hydrogen interstitial (H_i) in amorphous In-Sn oxide with In:Sn = 5:1, 155-atom model no. 6
functional: HSE06 + transition-state theory with r2SCAN prefactors
remark: a learned potential made the glass; the activation energy is too high, to judge by measurements on In-Ga-Zn oxides
activation energy of the defect's diffusivity at charge +1, 100 to 400 °C: 1.18 eV
log D0 (base 10, D0 in cm²/s) from the Arrhenius relation D = D0 exp(-Ea/kT), q = +1, 100 to 400 °C: -1.1